Compound & System & Theory & Remark & Result \\
\hline
W2N (fcc metal with ordered N in half of its octahedral holes)(001) / bcc W(110) junction & stack order bottom → top, 3:8 coincidence-lattice match, strained by at most 2.3%, twist angle 8° between consecutive crystals' close-packed rows & LAK + Landauer transport & the same calculation in r2SCAN missed its lab check on sharp joins of pure metals; an idealized interface; may not be converged; a lower structure may exist & area-specific resistance 3.47 fΩ m²; average electron reflection probability R from the lower W$_{2}$N side 71.0 %; mean reflection coefficient for electrons arriving from the top W layer 71.4 %; Landauer conductance per unit area 0.2053 ×10¹⁵ S/m² \\
the Σ51 (117)[1-10] symmetric tilt grain boundary in fcc Ag & - & r²SCAN + Landauer transport & this method missed its lab check & area-specific resistance 0.117 fΩ m²; average electron reflection coefficient 9.19 %; Landauer conductance per unit area 0.7861 ×10¹⁵ S/m² \\
fcc Cu(111) / 3 atomic planes of N-terminated rock-salt TiN(111) / hcp Ru(0001) junction & bottom-to-top order, 13:9:12 commensurate interface supercell (surface cells per layer), max. strain 2.5%, layer-to-layer twist of close-packed rows 14°, then 30° & PBEsol + Landauer transport & the same calculation in r2SCAN missed its lab check on sharp joins of pure metals; an idealized interface & area-specific resistance 4.23 fΩ m²; mean electron reflectance for upward incidence from the lower Cu 81.9 %; mean reflection coefficient for electrons arriving from the top Ru layer 88.3 %; Landauer conductance per unit area 0.2013 ×10¹⁵ S/m² \\
the asymmetric 51° grain boundary (7 -1 2)/(5 -3 -2) in FeB-type TiSi & - & r²SCAN + Landauer transport & this method missed its lab check on pure metals' clean boundaries; a lower structure may exist & area-specific resistance 6.05 fΩ m²; mean electron reflection probability for incidence from the (7 $\bar{1}$ 2) grain 59.0 %; mean electron reflection probability for incidence from the (5 $\bar{3}$ $\bar{2}$) grain 59.3 %; Landauer conductance per unit area 0.09786 ×10¹⁵ S/m² \\
Σ5 (210)[001] symmetric tilt grain boundary in rock-salt TaC & - & LAK + Landauer transport & the same calculation in r2SCAN missed its lab check on pure metals' clean boundaries & area-specific resistance 2.32 fΩ m²; average electron reflection coefficient 70.9 %; Landauer conductance per unit area 0.3060 ×10¹⁵ S/m² \\
Σ31 (7-32)[11-2] symmetric tilt grain boundary in bcc Mo & - & LAK + Landauer transport & the same calculation in r2SCAN missed its lab check & area-specific resistance 0.991 fΩ m²; average electron reflection coefficient 53.7 %; Landauer conductance per unit area 0.5417 ×10¹⁵ S/m² \\
ruthenium-rich antiphase boundary in CsCl-type RuAl lying on (2 1 0) with a phase shift of 1/2[1 $\bar{1}$ 1] & - & PBEsol + Landauer transport & the same calculation in r2SCAN missed its lab check on pure metals' clean boundaries & area-specific resistance 1.78 fΩ m²; average electron reflection coefficient 70.3 %; Landauer conductance per unit area 0.3948 ×10¹⁵ S/m² \\
fcc Ir(111)/Cl/fcc Ir(111) junction with 12.1 Cl atoms per nm² & stack order from bottom to top, close-packed directions parallel, twin-related electrodes & LAK + Landauer transport & the same calculation in r2SCAN missed its lab check on sharp joins of pure metals; an idealized interface; tunneling, so only an order of magnitude & area-specific resistance 115 fΩ m²; average electron reflection coefficient 99.5 %; Landauer conductance per unit area 0.008622 ×10¹⁵ S/m² \\
C54 TiSi$_{2}$ (012) twin boundary & axis convention a < b < c & PBEsol + Landauer transport & the same calculation in r2SCAN missed its lab check on pure metals' clean boundaries & area-specific resistance 2.51 fΩ m²; average electron reflection coefficient 59.4 %; Landauer conductance per unit area 0.2368 ×10¹⁵ S/m² \\
Σ3 [1$\bar{1}$0] (22$\bar{1}$)/(001) asymmetric tilt boundary in fcc gold & - & r²SCAN + Landauer transport & this method missed its lab check & area-specific resistance 0.199 fΩ m²; mean electron reflection probability for incidence from the (22$\bar{1}$) grain 15.0 %; mean electron reflection probability for incidence from the (001) grain 14.5 %; Landauer conductance per unit area 0.7418 ×10¹⁵ S/m² \\
melt-quenched TiN interlayer about 10 Å thick between bcc W(110) electrodes & 3 small samples computed, value for the lowest in energy, bottom layer written first and top layer last, close-packed atomic rows parallel & r²SCAN + Landauer transport & this method missed its lab check on sharp joins of pure metals; a learned potential made the glass; the film is partly ordered & area-specific resistance 4.09 fΩ m²; average electron reflection coefficient 76.6 %; Landauer conductance per unit area 0.1872 ×10¹⁵ S/m² \\
the hcp Ru(0001) / 45.6 O atoms per nm² / hcp Ru(0001) junction & listed from the bottom up, close-packed rows parallel & LDA + Landauer transport & the same calculation in r2SCAN missed its lab check on sharp joins of pure metals; an idealized interface; its magnetic state is unsure; a lower structure may exist & area-specific resistance 3.01 fΩ m²; average electron reflection coefficient 83.6 %; Landauer conductance per unit area 0.2780 ×10¹⁵ S/m² \\
Σ9 (114)[1-10] symmetric tilt grain boundary in rock-salt TiN & - & LAK + Landauer transport & the same calculation in r2SCAN missed its lab check on pure metals' clean boundaries & area-specific resistance 2.19 fΩ m²; average electron reflection coefficient 72.5 %; Landauer conductance per unit area 0.3314 ×10¹⁵ S/m² \\
(31$\bar{4}$3) twinning boundary in Re (hcp) & - & r²SCAN + Landauer transport & this method missed its lab check & area-specific resistance 1.30 fΩ m²; average electron reflection coefficient 60.7 %; Landauer conductance per unit area 0.4665 ×10¹⁵ S/m² \\
structure with 7 atomic layers of bcc tungsten (110) sandwiched between fcc iridium (111) leads & bottom/middle/top, surface cell ratio 15:14:15, ε$_{max}$ = 1.8%, in-plane rotation of close-packed rows between adjacent crystals 11° (lower interface), 11° (upper interface), twin-related leads & r²SCAN + Landauer transport & this method missed its lab check on sharp joins of pure metals; an idealized interface & area-specific resistance 2.47 fΩ m²; average electron reflection coefficient 82.3 %; Landauer conductance per unit area 0.3333 ×10¹⁵ S/m² \\
hcp Ru(0001) / P-3m1 Pt2Al3(11-20) junction & bottom-up, matched 12:2 in-plane cells, ≤ 2.1% lattice strain, aligned close-packed directions & PBEsol + Landauer transport & the same calculation in r2SCAN missed its lab check on sharp joins of pure metals; an idealized interface & area-specific resistance 2.46 fΩ m²; mean electron reflectance for upward incidence from the lower Ru 84.2 %; averaged electron reflection probability from the overlying Pt$_{2}$Al$_{3}$ side 45.5 %; Landauer conductance per unit area 0.2638 ×10¹⁵ S/m² \\